First-principles data

| formula | system | functional | minimum H–Al interatomic distance in charge state -2 [Å] | hydrogen displacement from the lattice site in the -2 charge state [Å] |
|---|---|---|---|---|
| aluminum arsenide (AlAs) | H_As | HSE06 | 1.62 | 1.09 |